Computed values

Within PBE, BaZn2As2 [#164] is found to have a calculated smallest direct gap of 0.19 eV.

Within r²SCAN, Cs3SeS2 [#189] is found to have a volume per atom of 41.9 A^3/atom.

Within r²SCAN+rVV10, ZnAl4TcSe8 [#81] is found to have a net spin moment of 0.00 μB/atom.

LaAuSn [#186] was studied in r²SCAN, where its formation energy per atom equals -0.80 eV per atom.

BeSiO3 [#148] was studied in r²SCAN, where its volume per atom equals 8.0 A^3/atom.

Within r²SCAN, Ca2Ti5O12 [#12] is found to have a calculated smallest direct gap of 3.16 eV.

AgCu3Co4O12 [#204] was studied in r²SCAN, where its formation energy per atom equals -0.87 eV per atom.

wurtzite manganese monoxide (start: HSE06) was studied in spin-polarised G0W0 from HSE06 (with PBE+U's spin-orbit coupling added), where its QP band gap Eg (G0W0/HSE06, with SOC) equals 2.63 eV, its conduction band edge spin splitting (HSE06+G0W0 with SOC) equals 0.00 eV and its offset of the lowest unoccupied d level above the conduction band edge from HSE06-based G₀W₀ including spin-orbit coupling equals 3.48 eV.

Rh2B [#62] was studied in r²SCAN, where its ρ equals 10.45 g/cc, its energy above the convex hull of competing phases equals 83 meV/atom, its cohesive energy per atom equals 5.92 eV per atom and its total density of states (TDOS) at EF equals 0.77 per eV per atom.

SrEuNI [#12] was studied in r²SCAN, where its ρ equals 6.07 g/cc, its cohesive energy per atom equals 3.84 eV per atom and its total density of states (TDOS) at EF equals 0.14 per eV per atom.

Gd2YO3Cl3 [#59] was studied in PBE, where its ρ equals 5.84 g/cc, its energy above the convex hull of competing phases equals 27 meV/atom and its cohesive energy per atom equals 5.87 eV per atom.

La3RuI3 [#11] was studied in r²SCAN+rVV10, where its net spin moment equals 0.00 μB/atom.

Within r²SCAN+U+rVV10, FeMoO4Br [#44] is found to have a maximum magnetic moment on an individual atom of 3.86 μ_B, a net magnetization of 0.00 T and a magnetic energy difference ΔE = E_other − EFM (lowest-energy other order) of -14 meV per magnetic atom.

Within PBE, K6AsI3 [#14] is found to have a calculated energy band gap of 0.46 eV.

LiMgF3 [#161] was studied in r²SCAN, where its ρ equals 2.97 g/cc, its energy above the convex hull of competing phases equals 13 meV/atom and its cohesive energy per atom equals 4.74 eV per atom.

Gd2CICl [P3m1] was studied in r²SCAN+rVV10 (remark: the magnetic order is undecided), where its maximum magnetic moment on an individual atom equals 6.97 μ_B, its net magnetization equals 0.00 T and its magnetic energy difference ΔE = E_other − EFM (lowest-energy other order) equals -0.6 meV per magnetic atom.

VCrMnAl [#216] was studied in r²SCAN, where its maximum magnetic moment on an individual atom equals 2.53 μ_B, its net magnetization equals 0.67 T and its magnitude of the spin polarization at the Fermi level equals 64 %.

PtSiS [#198] was studied in r²SCAN, where its ρ equals 8.65 g/cc, its energy above the convex hull of competing phases equals 36 meV/atom and its cohesive energy per atom equals 5.23 eV per atom.

SrAl2C2 [P-3m1] was studied in HSE06, where its net spin moment equals 0.00 μB/atom.

Within r²SCAN, HfNiGe [P63mc] is found to have a ρ of 11.06 g/cc, an energy above the convex hull of competing phases of 36 meV/atom, a cohesive energy per atom of 5.73 eV per atom and a total density of states (TDOS) at EF of 0.19 per eV per atom.

HIO [#62] was studied in r²SCAN+D4, where its net spin moment equals 0.00 μB/atom.

Within r²SCAN, Sc5NiTl2Sn [#63] is found to have a ρ of 6.85 g/cc, an energy above the convex hull of competing phases of 11 meV/atom, a cohesive energy per atom of 4.08 eV per atom and a total density of states (TDOS) at EF of 0.64 per eV per atom.

Hf2Fe3Zn [#194] was studied in r²SCAN, where its ρ equals 11.14 g/cc, its cohesive energy per atom equals 4.90 eV per atom and its total density of states (TDOS) at EF equals 0.527 per eV per atom.

clinopyroxene NaMnGe2O6 was studied in r²SCAN, where its volume per atom equals 11.6 A^3/atom.